Within rev-vdW-DF2, the splitting of surface-bound HI into adsorbed hydrogen and iodine atoms on Al/Rh-terminated RhAl(110) (remark: this method missed its lab check; the saddle is mainly another motion than the bond's breaking) is found to have an activation barrier from the adsorbed reactant of 0.01 eV and an energy of the transition state relative to the gas-phase reactant of -0.64 eV.
CH₂C(ads) → CHC(ads) + H(ads) on Al-terminated Al₃Ta(110) was studied in RPBE//rev-vdW-DF2, where its activation barrier from the adsorbed reactant equals 1.32 eV.
COOH* dissociation to CO* + OH* on Si-terminated MoSi₂(112) (tetragonal phase) was studied in r2SCAN+rVV10//rev-vdW-DF2 (remark: the same calculation in rev-vdW-DF2 missed its lab check), where its activation barrier from the adsorbed reactant equals 0.82 eV.
the elementary step cyclo[C(CH₂CH₃)(SiH₂)CHCHCHCH]* → C5H4Et* + SiH₂* on the silicon-terminated NiSi₂(111) surface was studied in r2SCAN+rVV10//rev-vdW-DF2 (remark: the same calculation in rev-vdW-DF2 missed its lab check), where its activation barrier from the adsorbed reactant equals 1.10 eV.
the reaction Co(CH2CHCH2)* → Co(CH2CHCH)* + H* on Si-terminated CoSi2(111) was studied in rev-vdW-DF2 (remark: this method missed its lab check), where its activation barrier from the adsorbed reactant equals 1.24 eV.
the dissociation of adsorbed ZnCl₂ into adsorbed ZnCl and Cl on Rh(111) was studied in optB88-vdW//rev-vdW-DF2 (remark: the same calculation in rev-vdW-DF2 missed its lab check), where its activation barrier from the adsorbed reactant equals 0.14 eV and its energy of the transition state relative to the gas-phase reactant equals -1.76 eV.
Within optB88-vdW//rev-vdW-DF2, cleavage of hydrogen from surface-bound CHOH, with HCO and H both staying adsorbed, on tetragonal WSi₂(112) terminated by silicon (remark: the same calculation in rev-vdW-DF2 missed its lab check; the surface itself rearranges) is found to have an activation barrier from the adsorbed reactant of 0.83 eV.
the reaction cyclo[CH(SiH)CHCHCHCH]* → (Cp)* + SiH* on Si-terminated ZrSi2(021) (axes c < a < b) was studied in rev-vdW-DF2 (remark: this method missed its lab check), where its activation barrier from the adsorbed reactant equals 0.32 eV.
SiCl₄(ads) → SiCl₃(ads) + Cl(ads) on Si-terminated Mo₅Si₃(110) was studied in r2SCAN+rVV10//rev-vdW-DF2 (remark: the same calculation in rev-vdW-DF2 missed its lab check), where its activation barrier from the adsorbed reactant equals 0.66 eV and its energy of the transition state relative to the gas-phase reactant equals 0.23 eV.
Within r2SCAN+rVV10//rev-vdW-DF2, the reaction Ru(cyclo[CH2CHCHCHCHCH])(cymene)* → Ru(cymene)* + cyclo[CH2CHCHCHCHCH]* on Ru(10-11) (cymene: p-cymene) (remark: the same calculation in rev-vdW-DF2 missed its lab check; the barrier may be too low, as DFT didn't follow the whole path; the barrier may be far too high, as the path may not begin at the reactant's lowest pose) is found to have an activation barrier from the adsorbed reactant of 0.98 eV.
Within optB88-vdW//rev-vdW-DF2, the reaction Mo(C6H6)* → Mo(cyclo[CCHCHCHCHCH])* + H* on Mo(321) (remark: the same calculation in rev-vdW-DF2 missed its lab check; the barrier may be far too high, as the path may not begin at the reactant's lowest pose) is found to have an activation barrier from the adsorbed reactant of 0.88 eV.
the cleavage of chain-like *C6 into *CCCCC and *C on the Si-terminated (110) facet of Mo₃Si (chain-C6: a chain of bare carbon atoms) was studied in optB88-vdW//rev-vdW-DF2 (remark: the same calculation in rev-vdW-DF2 missed its lab check), where its activation barrier from the adsorbed reactant equals 1.06 eV.
Within rev-vdW-DF2, the reaction TaH3Cp2* → TaH2Cp2* + H* on Si-terminated TaSi2(10-12) (remark: this method missed its lab check; it probably has a faster way to split) is found to have an activation barrier from the adsorbed reactant of 0.19 eV and an energy of the transition state relative to the gas-phase reactant of -1.19 eV.
Within r2SCAN+rVV10//rev-vdW-DF2, the reaction Ru(chd)* → Ru* + chd* on Al-terminated RuAl(100) (chd: 1,3-cyclohexadiene) (remark: the same calculation in rev-vdW-DF2 missed its lab check; only an estimate, as no saddle converged) is found to have an activation barrier from the adsorbed reactant of 1.98 eV.
Within optB88-vdW//rev-vdW-DF2, the reaction star-C4* → CCC* + C* on Al-terminated γ-TiAl(110) (star-C4: three bare carbon atoms around a fourth) (remark: the same calculation in rev-vdW-DF2 missed its lab check) is found to have an activation barrier from the adsorbed reactant of 1.04 eV.
CH₃NCH₂(ads) → CH₃NCH(ads) + H(ads) on Si-terminated IrSi(011) (axes b < a < c) was studied in r2SCAN+rVV10//rev-vdW-DF2 (remark: the same calculation in rev-vdW-DF2 missed its lab check), where its activation barrier from the adsorbed reactant equals 0.39 eV and its energy of the transition state relative to the gas-phase reactant equals -1.61 eV.